Calculated properties

alpha-gallium nitride, Cu on the Ga site, charge-neutral, N↑ − N↓ = 2 by DFT (PBEsol) (remark: its small supercell probably lowers the symmetry; rough, as its electronic state depends on the k-points) -> distance from Cu to N (the 2 nearest N) 1.97 Å, distance from Cu to N (the 3rd nearest N) 1.98 Å, distance from Cu to N (the 4th nearest N) 1.99 Å